Simulation summary

crystal	space group	case	method	near-Fermi-level density of states (DOS, window half-width ≈ 0.2 eV) [states/eV per atom]
NiPdSi₂(010)	P2₁/m, No. 11	slab thickness = 10.2 Å	PBE	0.376